DFT results

Crystal, Symmetry, Functional, Remark, Result
trigonal Pd2Co3Fe, "P3m1, trigonal", EAM (force field), -, C44 46.64 GPa; VRH Poisson's ratio 0.359; polycrystalline P-wave velocity 4.909 km/s; shear sound speed (polycrystalline) 2.303 km/s; Debye temperature (elastic) 331.9 K
FeCo3Ni12, P4/mmm, PET-OMat-S (machine-learned potential), -, C44 130.9 GPa; VRH Poisson's ratio 0.279
tetragonal Pd4MgSr2Sb3, "P-4m2, tetragonal", PET-MAD-S 1.6 (machine-learned potential), doubtful: the cell is unstable against strain in DFT, C44 21.06 GPa; VRH Poisson's ratio 0.357
trigonal Sn3As2S6, "P-3, trigonal", DFT-PBEsol, -, C44 20.75 GPa; VRH Poisson's ratio 0.359; polycrystalline P-wave velocity 3.536 km/s; shear sound speed (polycrystalline) 1.659 km/s; Debye temperature (elastic) 191.2 K
cubic RuMoWV, "F-43m, cubic", DFT-PBEsol, -, C44 115.0 GPa; VRH Poisson's ratio 0.318; polycrystalline P-wave velocity 5.969 km/s; shear sound speed (polycrystalline) 3.084 km/s; Debye temperature (elastic) 423.0 K
tetragonal Ir2SrSi2, "I4/mmm, tetragonal", PET-OMat-S (machine-learned potential), -, C44 84.63 GPa; VRH Poisson's ratio 0.193; polycrystalline P-wave velocity 4.686 km/s; shear sound speed (polycrystalline) 2.889 km/s; Debye temperature (elastic) 361.6 K
trigonal Sn2Zr4CN, "P-3m1, trigonal", PET-OMAD-S (machine-learned potential), -, C44 83.66 GPa; VRH Poisson's ratio 0.268; polycrystalline P-wave velocity 5.444 km/s; shear sound speed (polycrystalline) 3.063 km/s; Debye temperature (elastic) 393.2 K
tetragonal PtRh4Ta5, "P4/mmm, tetragonal", MACE-MPA-0 (machine-learned potential), -, C44 92.02 GPa; VRH Poisson's ratio 0.352; polycrystalline P-wave velocity 4.688 km/s; shear sound speed (polycrystalline) 2.239 km/s; Debye temperature (elastic) 297.2 K
rhombohedral Sb2S2Te, "R-3m, rhombohedral", PET-OMat-S+D3(BJ) (machine-learned potential), -, C44 32.20 GPa; VRH Poisson's ratio 0.309
tetragonal SnIn2ZnSb4, "I-42m, tetragonal", DFT-PBEsol, -, C44 27.91 GPa; VRH Poisson's ratio 0.293; polycrystalline P-wave velocity 3.592 km/s; shear sound speed (polycrystalline) 1.944 km/s; Debye temperature (elastic) 201.6 K
chalcopyrite ZnGeSb2, -, PET-OMat-S (machine-learned potential), -, C44 27.26 GPa; highest phonon frequency at q = 0 for the cell used in the calculation 213.5 cm-1; VRH Poisson's ratio 0.291; polycrystalline P-wave velocity 3.639 km/s; shear sound speed (polycrystalline) 1.976 km/s; Debye temperature (elastic) 212.1 K
trigonal RuLaSbO6, "P312, trigonal", MACE-MPA-0 (machine-learned potential), -, C44 50.12 GPa; VRH Poisson's ratio 0.339; polycrystalline P-wave velocity 5.545 km/s; shear sound speed (polycrystalline) 2.740 km/s; Debye temperature (elastic) 379.0 K
rhombohedral Al3CuTi4, "R3m, rhombohedral", EAM (force field), -, C44 18.67 GPa; VRH Poisson's ratio 0.351; polycrystalline P-wave velocity 5.246 km/s; shear sound speed (polycrystalline) 2.514 km/s; Debye temperature (elastic) 327.8 K
HgZn2S3, R3m, Stillinger-Weber (force field), -, C44 21.92 GPa; VRH Poisson's ratio 0.358; polycrystalline P-wave velocity 4.704 km/s; shear sound speed (polycrystalline) 2.214 km/s; Debye temperature (elastic) 266.9 K
rhombohedral Zn2HgS2Se, "R3m, rhombohedral", MACE-MPA-0 (machine-learned potential), -, C44 16.88 GPa; VRH Poisson's ratio 0.334; polycrystalline P-wave velocity 3.787 km/s; shear sound speed (polycrystalline) 1.889 km/s; Debye temperature (elastic) 220.6 K
hexagonal GaAu2Sr, "P6_3/mmc, hexagonal", PET-OMAD-S (machine-learned potential), -, C44 20.82 GPa; VRH Poisson's ratio 0.324; polycrystalline P-wave velocity 2.916 km/s; shear sound speed (polycrystalline) 1.487 km/s; Debye temperature (elastic) 175.0 K
rhombohedral PdMgSrBa, "R3m, rhombohedral", MACE-MPA-0 (machine-learned potential), -, C44 6.72 GPa; VRH Poisson's ratio 0.355; polycrystalline P-wave velocity 2.558 km/s; shear sound speed (polycrystalline) 1.212 km/s; Debye temperature (elastic) 120.2 K
hexagonal Pd3Nb, "P6_3/mmc, hexagonal", PET-OMat-S (machine-learned potential), -, C44 58.55 GPa; VRH Poisson's ratio 0.319; polycrystalline P-wave velocity 5.219 km/s; shear sound speed (polycrystalline) 2.689 km/s; Debye temperature (elastic) 358.6 K
tetragonal HfGeO4, "I4_1/amd, tetragonal", MACE-MPA-0 (machine-learned potential), -, C44 74.18 GPa; highest phonon frequency at q = 0 for the cell used in the calculation 867.2 cm-1; VRH Poisson's ratio 0.329; polycrystalline P-wave velocity 6.399 km/s; shear sound speed (polycrystalline) 3.232 km/s; Debye temperature (elastic) 473.1 K
Sc2Pd2Sn, P4/mbm, PET-OMAD-S (machine-learned potential), -, C44 47.15 GPa; VRH Poisson's ratio 0.337; polycrystalline P-wave velocity 4.547 km/s; shear sound speed (polycrystalline) 2.257 km/s; Debye temperature (elastic) 284.9 K
rhombohedral ordered ScSe0.5S0.5, "R3m, rhombohedral", PET-OMat-S (machine-learned potential), -, C44 64.77 GPa; VRH Poisson's ratio 0.248; polycrystalline P-wave velocity 6.065 km/s; shear sound speed (polycrystalline) 3.513 km/s; Debye temperature (elastic) 433.6 K
tetragonal BiSO, "I4/mmm, tetragonal", MACE-MPA-0 (machine-learned potential), -, C44 10.86 GPa; VRH Poisson's ratio 0.369
Co3Pt, I4/mmm, MACE-MPA-0 (machine-learned potential), -, C44 138.8 GPa; VRH Poisson's ratio 0.280; polycrystalline P-wave velocity 5.451 km/s; shear sound speed (polycrystalline) 3.015 km/s; Debye temperature (elastic) 433.6 K
tetragonal Al5Ni2Pt2Rh, "P4/mmm, tetragonal", PET-OMat-S (machine-learned potential), -, C44 89.33 GPa; VRH Poisson's ratio 0.360; polycrystalline P-wave velocity 5.146 km/s; shear sound speed (polycrystalline) 2.405 km/s; Debye temperature (elastic) 339.2 K
Zr4TiIn5, P4/mmm, PET-OMAD-S (machine-learned potential), -, C44 83.56 GPa; VRH Poisson's ratio 0.287; polycrystalline P-wave velocity 4.473 km/s; shear sound speed (polycrystalline) 2.445 km/s; Debye temperature (elastic) 295.9 K
hexagonal SmCsS2, "P6_3/mmc, hexagonal", SevenNet-l3i5 (machine-learned potential), -, C44 17.84 GPa; VRH Poisson's ratio 0.270
tetragonal CuPtCo, "P4mm, tetragonal", EAM (force field), -, C44 84.41 GPa; VRH Poisson's ratio 0.366; polycrystalline P-wave velocity 4.168 km/s; shear sound speed (polycrystalline) 1.915 km/s; Debye temperature (elastic) 278.3 K
rhombohedral Al2Ni2Co, "R-3m, rhombohedral", EAM (force field), -, C44 73.01 GPa; VRH Poisson's ratio 0.333; polycrystalline P-wave velocity 6.085 km/s; shear sound speed (polycrystalline) 3.046 km/s; Debye temperature (elastic) 443.1 K
tetragonal Rh2YAs2, "P4/nmm, tetragonal", PET-MAD-S 1.6 (machine-learned potential), -, C44 39.89 GPa; VRH Poisson's ratio 0.405; polycrystalline P-wave velocity 4.698 km/s; shear sound speed (polycrystalline) 1.877 km/s; Debye temperature (elastic) 243.6 K
tetragonal Au6NiPd, "I4/mmm, tetragonal", EAM (force field), -, C44 51.29 GPa; VRH Poisson's ratio 0.406; polycrystalline P-wave velocity 3.498 km/s; shear sound speed (polycrystalline) 1.391 km/s; Debye temperature (elastic) 186.1 K
tetragonal NiIrBaSi2, "I-4m2, tetragonal", MACE-MPA-0 (machine-learned potential), -, C44 46.31 GPa; VRH Poisson's ratio 0.298; polycrystalline P-wave velocity 4.113 km/s; shear sound speed (polycrystalline) 2.208 km/s; Debye temperature (elastic) 268.3 K
trigonal Zn5CdSe4Te2, "P31m, trigonal", DFT-PBEsol, -, C44 19.72 GPa; VRH Poisson's ratio 0.317; polycrystalline P-wave velocity 3.998 km/s; shear sound speed (polycrystalline) 2.070 km/s; Debye temperature (elastic) 235.5 K